Simulation summary

| Formula | Symmetry | System | Functional | Remark | Result |
|---|---|---|---|---|---|
| diamond cubic Si | Fd-3m | Au on Si's site next to Sb on Si's site, charge +1, spin 1/2, about Cs symmetry, nucleus: Sb with 3 Si at 2.53 to 2.54 Å and 1 Au at 2.61 Å, part of the defect, 4.08 Å from the atom with the most spin | PBEsol on HSE06 geometries | the ground state is unsure | quadrupole coupling eQVzz/h of ¹²¹Sb 253 MHz; net spin on the atom (in its Voronoi cell) 0.016 electrons |
| zinc-blende GaP | F-43m | Sb on Ga's site, charge -1, spin 1/2, about C3v symmetry, nucleus: Sb with 3 P at 2.59 Å, part of the defect and with the most spin | HSE06 | - | quadrupole coupling eQVzz/h of ¹²¹Sb 405 MHz; field-gradient asymmetry η 0.00; net spin on the atom (in its Voronoi cell) 0.337 electrons; net s spin on the atom (in its PAW sphere) 0.061 electrons; net p spin on the atom (in its PAW sphere) 0.181 electrons; net d spin on the atom (in its PAW sphere) 0.001 electrons |